* (101)-oriented alpha-cristobalite SiO2 with 4.9 Q3 Si-OH surface sites per nm², band of the symmetric Al-C stretch of CH3 bonded to Al (mixed with the rock of CH3 bonded to Al; the higher in wavenumber of 2 such; one mode per cell) at the reacting site after the step O-SiMe3* + Al2Me6 → O-Al2Me5* + SiMe4 (earlier: SiMe3(NMe2) binds at O-H and loses NMe2 as HNMe2), simulation cell of 1.6 nm²: GGA-PBEsol (remark: not checked against measurements; the product may have lower forms; rough, from few k-points) per-cell infrared absorption intensity summed over x and y in the surface plane 62 km/mol